{"formula": "C11H5AuCl2F5N", "sg": "P-1", "xc": "r2SCAN+rVV10 shifted to the HSE06 gap", "refractive index at long wavelengths": 1.80, "electronic permittivity": 3.22, "refractive index at 589 nm": 1.85, "birefringence at long wavelengths": 0.289, "birefringence at 589 nm": 0.326, "Abbe number": 21}
{"formula": "RbLiIrCl6", "sg": "P312", "xc": "r2SCAN+rVV10 shifted to the HSE06 gap", "refractive index at long wavelengths": 2.06, "electronic permittivity": 4.24, "refractive index at 589 nm": 1.72, "birefringence at long wavelengths": 0.377, "birefringence at 589 nm": 0.467, "onset of direct absorption at 1 per μm [eV]": 1.27}
{"formula": "Rb3NaCr2O8", "sg": "P-3m1", "xc": "r2SCAN shifted to the HSE06 gap", "refractive index at long wavelengths": 1.84, "electronic permittivity": 3.37, "refractive index at 589 nm": 1.89, "birefringence at long wavelengths": 0.035, "birefringence at 589 nm": 0.038, "Abbe number": 21}
{"formula": "Li2SrPuCl8", "sg": "P2/m", "xc": "r2SCAN+rVV10 shifted to the HSE06 gap", "refractive index at long wavelengths": 1.77, "electronic permittivity": 3.14, "refractive index at 589 nm": 1.84, "birefringence at long wavelengths": 0.104, "birefringence at 589 nm": 0.145, "onset of direct absorption at 1 per μm [eV]": 2.53}
{"formula": "C12H23NO6", "sg": "P1", "xc": "r2SCAN+rVV10 shifted to the HSE06 gap", "refractive index at long wavelengths": 1.55, "electronic permittivity": 2.40, "refractive index at 589 nm": 1.56, "birefringence at long wavelengths": 0.069, "birefringence at 589 nm": 0.073, "Abbe number": 66}
{"formula": "Sr3PbTe4", "sg": "P4/mmm", "xc": "r2SCAN+rVV10 shifted to the HSE06 gap", "refractive index at long wavelengths": 2.85, "electronic permittivity": 8.15, "refractive index at 589 nm": 3.96, "birefringence at long wavelengths": 0.293, "birefringence at 589 nm": 1.443, "onset of direct absorption at 1 per μm [eV]": 1.86}
{"formula": "TiMo(PO4)3", "sg": "R3c", "xc": "r2SCAN+U shifted to the HSE06 gap", "refractive index at long wavelengths": 1.94, "electronic permittivity": 3.78, "refractive index at 589 nm": 2.05, "birefringence at long wavelengths": 0.029, "birefringence at 589 nm": 0.032, "onset of direct absorption at 1 per μm [eV]": 1.97}
{"formula": "LiHoW2O8", "sg": "P2/c", "xc": "r2SCAN shifted to the HSE06 gap", "refractive index at long wavelengths": 2.08, "electronic permittivity": 4.33, "refractive index at 589 nm": 2.13, "birefringence at long wavelengths": 0.098, "birefringence at 589 nm": 0.106, "Abbe number": 31}
{"formula": "KCuF6", "sg": "R-3m", "xc": "r2SCAN shifted to the HSE06 gap", "refractive index at long wavelengths": 1.97, "electronic permittivity": 3.88, "refractive index at 589 nm": 2.20, "birefringence at long wavelengths": 0.075, "birefringence at 589 nm": 0.104, "onset of direct absorption at 1 per μm [eV]": 2.77}
{"formula": "CrOF", "sg": "P21/m", "xc": "r2SCAN+U shifted to the HSE06 gap", "refractive index at long wavelengths": 1.86, "electronic permittivity": 3.45, "refractive index at 589 nm": 1.90, "birefringence at long wavelengths": 0.044, "birefringence at 589 nm": 0.039, "Abbe number": 25}
{"formula": "Sr2RhPaO6", "sg": "Fm-3m", "xc": "r2SCAN shifted to the HSE06 gap", "refractive index at long wavelengths": 2.14, "electronic permittivity": 4.60, "refractive index at 589 nm": 2.20, "Abbe number": 27, "onset of direct absorption at 1 per μm [eV]": 4.25, "calculated onset above band gap [eV]": 0.32}
{"formula": "KThP3O10", "sg": "P212121", "xc": "r2SCAN shifted to the HSE06 gap", "refractive index at long wavelengths": 1.62, "electronic permittivity": 2.64, "refractive index at 589 nm": 1.64, "birefringence at long wavelengths": 0.016, "birefringence at 589 nm": 0.017, "Abbe number": 72}
{"formula": "Rb6GeCl8", "sg": "R-3", "xc": "r2SCAN+rVV10 shifted to the HSE06 gap", "refractive index at long wavelengths": 1.69, "electronic permittivity": 2.85, "refractive index at 589 nm": 1.72, "birefringence at long wavelengths": 0.001, "birefringence at 589 nm": 0.001, "Abbe number": 29}
{"formula": "Li5BrCl4", "sg": "C2/m", "xc": "r2SCAN shifted to the HSE06 gap", "refractive index at long wavelengths": 1.74, "electronic permittivity": 3.02, "refractive index at 589 nm": 1.76, "birefringence at long wavelengths": 0.001, "birefringence at 589 nm": 0.001, "Abbe number": 48}
{"formula": "HfTi2O6", "sg": "C2/m", "xc": "r2SCAN shifted to the HSE06 gap", "refractive index at long wavelengths": 2.19, "electronic permittivity": 4.81, "refractive index at 589 nm": 2.26, "birefringence at long wavelengths": 0.085, "birefringence at 589 nm": 0.096, "Abbe number": 27}
{"formula": "Rb3Ba2US6", "sg": "C2/m", "xc": "r2SCAN+rVV10 shifted to the HSE06 gap", "refractive index at long wavelengths": 2.03, "electronic permittivity": 4.13, "refractive index at 589 nm": 2.12, "birefringence at long wavelengths": 0.061, "birefringence at 589 nm": 0.075, "Abbe number": 15}